Simulation summary

## orthorhombic Pd3 Sb2 (space group Ibam), (010) surface, 21.7 Å thick layer
r2SCAN results
calculated energy gap: 0.00 eV

## orthorhombic O2 Pd1 Rb2 (space group Cmc21), (010) surface, 5.6 Å thick layer
HSE06 results
calculated energy gap: 1.29 eV